We ran LDA on Li2InBr3 in P-4m2 (at 4 gigapascals) and found that its minimum optical phonon frequency ω_min at the Γ point (imaginary modes negative) is 25.41 cm⁻¹, its orientationally averaged electronic relative permittivity εr,∞ is 4.668, its isotropically averaged refractive index n(λ → ∞) is 2.160 and its double refraction (ne − no) is -0.172. We ran PBEsol+DMFT on VMnRu2 in P4/mmm and found that its maximum PM-phase persistent d-shell moment is 3.276 μB and its max. d-shell μ_inst is 3.515 μB.